DFT results

We ran r2SCAN on tetragonal CoNi2Zn4 [I4/mmm] and found that its V/N is 12.8 Å3/atom.